Simulation summary

| compound | symmetry | case | theory | result |
|---|---|---|---|---|
| NiZnTe2 | R3m | - | DFT (LDA) | calculated band gap 0.00 eV |
| SnGeSeTe | Pmm2 | -0.75% biaxial strain in the (001) plane | DFT (LDA) | energy relative to the unstrained cell 1.067 meV/atom; mean in-plane stress, positive in tension -0.857 GPa |
| Sn3PbS2Se2 | - | 2D slab, strained +3% along both in-plane axes | DFT-PBE | calculated band gap 1.43 eV |
| SiC | Imm2 | -1.5% biaxial strain in the (001) plane | GFN1-xTB (tight binding) | energy relative to the unstrained cell 5.115 meV/atom; mean in-plane stress, positive in tension -4.773 GPa |